Calculated properties

ZnSnBr6, sheet, +2% biaxial strain in its plane by RPBE+D3 -> electron affinity 5.14 eV
TiSiC2 (space group Cm, monoclinic), at 4 GPa by HSEsol -> theoretical min. direct gap 1.659 eV
YAl3N4 (space group C2/m, monoclinic) by GGA-PBEsol -> theoretical min. direct gap 1.963 eV
Al5P4As (space group I-4), -3% biaxial strain in the (001) plane, other dimensions held by PET-OMAD-S (machine-learned potential) -> ΔE vs. the undeformed cell 22.07 meV/atom, avg. in-plane stress (+ = tension) -6.035 GPa
Cs2BaV4O12 (space group P4/mmm, tetragonal) by SevenNet-0 (machine-learned potential) -> average volume per atom 20.8 A^3/atom
K4SbTaO6 (space group P3, trigonal) by DFT-LDA -> theoretical electronic band gap 2.84 eV
SrHfP2 (space group R-3m, rhombohedral), at 1.5 GPa by DFT-LDA -> average DOS within approximately ±0.2 eV of the Fermi level 0.161 states/eV per atom, mean magnitude of the group velocity on the Fermi surface 6.407 10⁵ m/s
scheelite hafnium germanate by SevenNet-l3i5 (machine-learned potential) -> formation energy from the elements -2.60 eV per atom
ordered Mg0.25Cd0.25Zn0.5O (space group Amm2, orthorhombic), -1.6% uniaxial strain along [010] by GGA-PBEsol -> harmonic mean of the directional hole effective masses 0.507 m₀, ΔE vs. the undeformed cell 1.055 meV/atom, uniaxial tensile stress (negative in compression) -1.435 GPa
NbZr2TiO8 (space group C2/m, monoclinic) by GGA-PBEsol -> maximum local spin moment 0.237 μB
AlB3N4 (space group Pmm2, orthorhombic), at 2 GPa by PBE+D3(BJ) -> theoretical electronic band gap 2.05 eV
Pb3SnSeTe3 (space group P4/mmm, tetragonal) by SCAN (remark: without LO-TO splitting) -> highest Γ-point phonon frequency 130 cm-1